Ti2Pd3Cu4 (space group C2/m) / r²SCAN / single-crystal elastic constant C46 -9.5 GPa
PtPdGe2 (space group P2_1/m, monoclinic) / r²SCAN / single-crystal elastic constant C44 66.9 GPa / single-crystal elastic constant C55 85.3 GPa / single-crystal elastic constant C66 68.5 GPa / single-crystal elastic constant C15 1.3 GPa / single-crystal elastic constant C25 4.5 GPa / single-crystal elastic constant C35 2.0 GPa
VZn2BiO6 (space group P-1, triclinic) / r²SCAN / single-crystal elastic constant C45 2.7 GPa / single-crystal elastic constant C46 0.0 GPa / single-crystal elastic constant C56 -3.6 GPa
Rh4Sr3Ge4 (space group I-43m, cubic) / r²SCAN / single-crystal elastic constant C11 170 GPa / single-crystal elastic constant C12 67.6 GPa / single-crystal elastic constant C44 39.4 GPa
RuSeS (space group Fdd2) / r²SCAN / single-crystal elastic constant C44 72.8 GPa / single-crystal elastic constant C55 121 GPa / single-crystal elastic constant C66 119 GPa
inverse spinel magnesium gallate (space group Imma, orthorhombic) / r²SCAN / single-crystal elastic constant C11 340 GPa / single-crystal elastic constant C12 89.4 GPa / single-crystal elastic constant C13 150 GPa / single-crystal elastic constant C22 357 GPa / single-crystal elastic constant C23 150 GPa / single-crystal elastic constant C33 294 GPa
C7H8N2O3S (space group P-1, triclinic) / r2SCAN+rVV10 / single-crystal elastic constant C24 -6.3 GPa / single-crystal elastic constant C25 0.6 GPa / single-crystal elastic constant C26 -19.1 GPa / single-crystal elastic constant C34 -3.8 GPa / single-crystal elastic constant C35 -6.4 GPa / single-crystal elastic constant C36 -2.9 GPa
NiY2GeO6 (space group P2_1/c, monoclinic) / r2SCAN+U / single-crystal elastic constant C46 -1.2 GPa